orthorhombic Ti6Ru5Ir in Immm | r²SCAN | density of states within about 0.4 eV of the Fermi energy 0.415 states/eV per atom
Ru2B3 in P63/mmc, Ga substituting for B (3-fold site), 16.7% Ga | BEEF-vdW | density of states within about 0.4 eV of the Fermi energy 0.305 states/eV per atom